Computed values

Compound & Space group & Method & Result \\
\hline
CoVSe3 & P21/m & MACE-MPA-0 (machine-learned potential) & bulk elastic modulus 55 GPa \\
IrTaP & #62 & MACE-MPA-0 (machine-learned potential) & mean atomic volume 15 Å³/atom \\